Simulation summary

We ran r2SCAN and r2SCAN+rVV10 on CsTaI6 in C2/c and found that its static k value is 12.2.